First-principles data

Task: estimate the r2SCAN+rVV10 result for the reaction SiH2* → SiH* + H* (decomposition of an adsorbed fragment; the group's H moves to a surface Ge atom that is two bonds from its site) bridging the two atoms of one dimer (Ge and Ge) on otherwise clean Ge(001)-2×1 under −3.0% in-plane strain (in-plane supercell area 2.41 nm²) (remark: the surface rearranged as it relaxed).
Answer: H-Ge internuclear distance across the new bond in the optimized product structure 1.54 Å

Task: estimate the r2SCAN+rVV10 result for the reaction GeH2* → GeH* + H* (decomposition of an adsorbed fragment; the group's H moves to a surface Ge atom that is two bonds from its site) bridging the two atoms of one dimer (Ge and Ge) on Ge-terminated Si(001)-(2×1), clean apart from the reaction site, with Ge as the top atomic layer (in-plane supercell area 2.36 nm²) (remark: a state with two lone dangling bonds may have a lower, spin-polarized form).
Answer: H-Ge internuclear distance across the new bond in the optimized product structure 1.53 Å